Formula & Space group & System & Functional & Remark & Result & expt. \\
\hline
Ca5Au4Ge & P4/mmm & (110) surface, 7.5 Å film & HISS & - & electronic density of states near the Fermi level (within about 0.2 eV) 0.430 states/eV per atom & - \\
Ti₆CoSe₂ & #157 & neutral Ti vacancy (11-fold site), 27-atom cell, from the pure elements & DFT-r2SCAN & - & defect formation enthalpy ΔH_f 1.73 eV & - \\
cubic Laves phase ScCo₂ & - & neutral antisite Sc on the Co sublattice, 24-atom cell & DFT-HSE06 & doubtful: the cells may be in different spin or electronic states, so their differences needn't come from the stated change & electronic density of states near the Fermi level (within about 0.4 eV) 0.396 states/eV per atom; spin polarization around the Fermi energy 2.85 %; cell spin magnetic moment 17.83 μB; maximum local spin moment 1.863 μB & - \\
BaYAu₂ & #123 & Ag substitutional on Au, 1 in 16 & DFT-r2SCAN & - & cell parameter a 3.738 Å; c 7.741 Å; mean distance between the dopant and its 5 nearest neighbours 3.080 Å; volume change per atom 0.294 % & - \\
KAgSiF₆ & #149 & Ca substitutional on Ag, 1 in 6 & DFT-r2SCAN & - & cell parameter a 5.772 Å; c 4.978 Å; mean distance between the dopant and its 6 nearest neighbours 2.251 Å; volume change per atom 0.724 % & - \\
(100)-oriented YAu₃Ga₂ surface & #12 & 15.2 Å film & DFT-HSE06 & - & computed bandgap 0.00 eV & - \\
BaSrPt₂Pb₆ & #38 & - & DFT-r2SCAN & - & computed bandgap 0.00 eV & - \\
Hg₄Mg₈Te₇SSe₄ & #156 & - & DFT-r2SCAN & doubtful: it includes the strain energy of another functional's geometry & heat of formation -0.84 eV per atom & - \\
(010)-oriented MgCu₂O₃ surface & #59 & 14.0 Å film & DFT-r2SCAN & - & electron work function 5.51 eV & - \\
(110)-oriented LaYInGa surface & #99 & 7.8 Å film & DFT-r2SCAN & - & surface energy σ 0.96 J/m2 & - \\
WSeTe & #12 & two-dimensional (2D) nanosheet, 1 layer & MACE-MPA-0 (machine-learned potential) & doubtful: it includes the strain energy of another functional's geometry & heat of formation -0.34 eV per atom & - \\
Ti₂RhPtCu₂Al₂ & #115 & neutral antisite Al on the Cu sublattice (site 2 of 2), 32-atom cell, from the pure elements & DFT-HSE06 & doubtful: it includes the strain energy of another functional's geometry & defect formation enthalpy ΔH_f -0.39 eV & - \\
ThNAt & #129 & two-dimensional (2D) nanosheet, 1 layer & optB86b-vdW & - & E_vac − E_CBM 3.11 eV & - \\
ordered Sn₀.₄Ge₀.₆ & #8 & As substitutional on Sn (site 1 of 4), 1 in 12 & PET-OMat-S (machine-learned potential) & - & energy of substitution 0.21 eV & - \\
B2 PdCu & Pm-3m & Mo substituting for Cu, 1 in 16 & DFT-r2SCAN & - & cell parameter a 2.989 Å; mean distance between the dopant and its 8 nearest neighbours 2.590 Å; volume change per atom 0.892 % & - \\
Ag₃Te & #221 & neutral Ag vacancy, 32-atom cell & DFT-r2SCAN & - & electronic density of states near the Fermi level (within about 0.4 eV) 0.213 states/eV per atom & - \\
Na4TiO4 & P-1 & neutral O vacancy (site 3 of 4), 36-atom cell & evGW@r2SCAN & - & computed gap between the highest occupied and lowest unoccupied levels 3.668 eV & - \\
La₂SnSe₅ & - & thin (100)-oriented layer, about 12 Å thick (on the ordered crystal's own axes), with Te for the outermost Se & DFT-r2SCAN & - & electron work function 5.34 eV & - \\
La3CuSiS7 & P63 & Cl substituting for S (site 3 of 3), 1 in 28 & SevenNet-l3i5 (machine-learned potential) & - & energy of substitution -0.32 eV & - \\
TiAu2Cu & P4/mmm & (110) surface, 6.3 Å film & DFT-HSE06 & doubtful: it includes the strain energy of another functional's geometry & surface energy σ 1.31 J/m2 & - \\
(110)-oriented La₃Pt₂Si₄ surface & #12 & 7.8 Å film & vdW-DF-cx & - & electronic density of states near the Fermi level (within about 0.2 eV) 0.651 states/eV per atom & - \\
(101)-oriented zinc silicate surface & #121 & 8.1 Å film & DFT-r2SCAN & - & computed lowest direct bandgap 3.610 eV & bulk Zn2SiO4 (willemite, R-3): band gap = 5.4 eV \\
CaMgAgGaSe₄ & #82 & - & optB88-vdW & - & electron effective mass m* 0.17 m_0 & - \\
Hg₂Zn₃Se₃Te₂ & #8 & - & GAM & - & computed gap between the highest occupied and lowest unoccupied levels 0.149 eV & - \\